First-principles data

compound & space group & case & functional & zero-frequency refractive index n(0) from HSE06 bands in the IPA & zero-frequency IPA birefringence from the HSE06 band structure \\
\hline
Ca2SnS4 & P-4 & wavelength: 589 & HSE06 with independent particles, at long wavelengths & 2.10 & 0.115 \\
scheelite-type ScVO4 & I41/a & wavelength: 589 & HSE06 with independent particles, at long wavelengths & 2.25 & 0.166 \\